r²SCAN+rVV10 run on triclinic Sc₉Bi₅O₅ (scandium bismuth oxide) (space group P-1) finished: shear modulus G = 43 GPa, Young's modulus (Y) = 111 GPa
DFT-r2SCAN run on cubic Ni₂BeGe (nickel beryllium germanide) (space group Fm-3m) finished: formation enthalpy = -0.28 eV/atom
DFT-r2SCAN run on monoclinic La₄CuAl₃O₁₂ (lanthanum copper aluminum oxide) (space group C2/c) finished: formation enthalpy = -3.26 eV/atom
the study of adsorption in HSE06+D4 (starting from r²SCAN+rVV10's structures) run on tetragonal CuZn₂GaTe₄ (copper zinc gallium telluride) (space group I-42m), (102) facet finished: E_ads(O) from HSE06+D4 = 1.70 eV, E_ads(S) from HSE06+D4 = 0.35 eV, HSE06+D4 adsorption energy difference (O minus S) = 1.34 eV
DFT-r2SCAN run on cubic Mn-Ni-Sn compound Mn₄Ni₇Sn₆ (space group Im-3m) finished: ρ = 8.25 g/cm3, energy relative to the most stable decomposition products = 132 meV atom⁻¹, cohesive energy E_c = 3.91 eV/atom, DOS at E_F = 0.35 per eV per atom
HSE06+D3 run on NaLiCdGeS4 (space group Pc) finished: calculated smallest direct band-gap energy E_g,dir = 3.37 eV, calculated E_gap with SO coupling = 3.37 eV, ρ = 3.22 g/cm3, energy relative to the most stable decomposition products = 26 meV atom⁻¹
r²SCAN+rVV10 run on orthorhombic Sc₄ZrN₅ (scandium zirconium nitride) (space group Immm), (010) facet finished: work function φ = 2.43 eV
r²SCAN+U+rVV10 run on triclinic Cu₂AlSi₄O₁₁(OH) (space group P1) finished: volume per atom = 11.0 Å^3/atom
DFT-r2SCAN run on rhombohedral BaTa₂O₃(PO₄)₂ (space group R-3m) finished: volume per atom = 14.7 Å^3/atom
DFT-HSE06 run on monoclinic Ca₆Sb₂Te₃ (space group C2/m) finished: calculated smallest direct band-gap energy E_g,dir = 1.48 eV, calculated E_gap with SO coupling = 1.14 eV
DFT-r2SCAN run on orthorhombic Pt₃Sc₂Te₃ (platinum scandium telluride) (space group Imm2) finished: formation enthalpy = -1.01 eV/atom
optB86b-vdW run on Sr3In8SiI32 (space group C2/m) finished: calculated band gap E_g = 1.25 eV
r²SCAN+rVV10 run on tetragonal CsLaTe₄ (cesium lanthanum telluride) (space group P4/nbm), (001) facet finished: VBM depth below vacuum = 1.66 eV
DFT-r2SCAN run on rhombohedral CaLaSb₂ (calcium lanthanum antimonide) (space group R-3m) finished: formation enthalpy = -1.18 eV/atom
DFT-r2SCAN run on rhombohedral Fe-Ga compound Fe₆Ga (space group R-3m) finished: formation enthalpy = -0.07 eV/atom
DFT-r2SCAN run on cubic Pt-Zn compound Pt₇Zn (space group Fm-3m) finished: formation enthalpy = -0.21 eV/atom